{"compound": "HF adsorbed on Ni/Si-terminated NiSi(111)", "method": "rev-vdW-DF2", "remark": "this method missed its lab check", "surface binding energy of the adsorbate, Eb (negative if bound) [eV]": -0.24}
{"compound": "adsorption system of N2H4 on hydroxylated Al2O3(0001) (α phase), 15.3 bridging OH nm^-2", "system": "0.73 intact molecules per nm²", "method": "rev-vdW-DF2//r²SCAN+rVV10", "remark": "not checked against measurements", "adsorption energy, negative when adsorption is favourable [eV]": -0.66}
{"compound": "RuO4/Ge(100) adsorption system, bare p(2×2) substrate with buckled dimers", "system": "0.78 intact molecules per nm²", "method": "rev-vdW-DF2//r²SCAN+rVV10", "remark": "the same calculation in r2SCAN+rVV10 missed its lab check", "adsorption energy, negative when adsorption is favourable [eV]": -2.63}
{"compound": "MoO2I2_ads on molybdenum (111)", "method": "RPBE//rev-vdW-DF2", "remark": "the same calculation in rev-vdW-DF2 missed its lab check; a bond is so stretched that an adsorbate may be little more than its pieces; some starts fell apart, so it may be short-lived", "surface binding energy of the adsorbate, Eb (negative if bound) [eV]": -5.27, "E_f (vs. Mo(s), HI(g), H2O(g), H2(g)) [eV]": -6.10}